Simulation summary

crystal & space group & system & method & result \\
\hline
YZrSi2O3N3 & Cc & - & HSE06 & calculated band gap 4.24 eV \\
Hf$_2$BiLaO$_7$ & Cc & temperature: 300 & Boltzmann equation in r²SCAN & mean width of the phonons, as a share of their frequency, in r2SCAN at 300 K 5.1 %; share of the lattice thermal conductivity that is tunnelling between modes in r2SCAN at 300 K 56 % \\
CdZnC$_2$N$_4$ & I2$_1$2$_1$2$_1$ & - & r²SCAN+rVV10 & energy of formation -0.07 eV/atom \\
Fe$_{25}$Hf$_{11}$Ge$_{12}$ & P4/mmm & - & r2SCAN & net moment 0.00 μB/atom \\
RbBaSnNbO6 & P4/nmm & - & r2SCAN & lattice thermal conductivity in its best direction at 300 K by the Boltzmann equation in r2SCAN 10.67 W/(m K) \\
NiCs$_3$O$_3$ & P$\bar{1}$ & temperature: 300 & r²SCAN+U & share of the heat-carrying phonons' scattering that is by four-phonon collisions at 300 K by the Boltzmann equation in r2SCAN+U 22.1 %; free path beyond which half of the heat is carried at 300 K by the Boltzmann equation in r2SCAN+U 5.8 nm \\
Al$_2$Si$_2$O$_7$ & C2/c & - & r2SCAN & calculated band gap 6.07 eV \\
TlSe-type InGaSe2 & I4/mcm & - & HSE06 & calculated least direct gap 0.17 eV \\
SnGeS2 & Pmc21 & wavelength: 670, thickness: 2500, diameter: 30, bias: 5, gap: HSE06, bands: semilocal & HSE06, with r²SCAN's spin-orbit correction & calculated band gap in the photodiode 1.28 eV \\
Re$_3$WO & P$\bar{3}$m1 & - & Meep, on r²SCAN & wire-grid extinction ratio at 365 nm 50.0 dB; wire-grid transmittance at 365 nm 60 % \\
Th6Mn23-type Fe$_{23}$Zr$_6$ & Fm$\bar{3}$m & - & r²SCAN, quasi-harmonic to first order & mean linear thermal expansion at 300 K by r2SCAN 9.4 10⁻⁶/K; mean linear thermal expansion from 300 to 1000 K by r2SCAN 10.2 10⁻⁶/K; mean Grüneisen parameter at 300 K by r2SCAN 1.43; thermal pressure coefficient at 300 K by r2SCAN 3.93 MPa/K \\
ordered Ge$_{0.9}$Si$_{0.1}$ & I$\bar{4}$m2 & - & r2SCAN & calculated band gap 0.56 eV \\
Mg2ZnS3 & Cmc21 & - & r²SCAN, of the electrons alone, at long wavelengths & birefringence 0.026; refractive index 2.055 \\
CuPbTlSiO$_4$ & P2$_1$ & - & r²SCAN+U & net moment 0.00 μB/atom \\
ordered Ga$_{0.5}$Al$_{0.5}$I$_2$ & Pnna & - & r2SCAN & density 3.98 g/cm³; energy above competing phases 5 meV/atom; cohesive energy 2.56 eV/atom \\
Hf5TaMo4Re2 & Amm2 & - & r2SCAN & energy of formation -0.21 eV/atom \\